| Formula | Space group | Method | Formation energy [eV per atom] |
|---|---|---|---|
| Na$_4$MgSiGeSe$_6$ | P1 | DFT-PBEsol | -0.91 |